At the r2SCAN level, TaMn2Pt (P4/mmm) shows a mean atomic volume of 15 A^3/atom.
At the r2SCAN level, InPdGd (P-62m) shows a mean atomic volume of 22 A^3/atom.
At the r2SCAN level, Sr2Cl2Se2O8 (C2/m) shows a mean atomic volume of 20 A^3/atom.
According to r2SCAN, Zn2AuLa2 (C2/m) has a mean atomic volume of 25 A^3/atom.
At the r2SCAN level, ZnCoMn (I4mm) shows a mean atomic volume of 13 A^3/atom.
At the r2SCAN level, Pt2ZnGa2 (P-3m1) shows a mean atomic volume of 16 A^3/atom.
At the r2SCAN level, Mn3Nb2Ge (P6_3/mmc) shows a mean atomic volume of 15 A^3/atom.
At the r2SCAN level, Ag5Pd2Sr4 (P2/m) shows a mean atomic volume of 26 A^3/atom.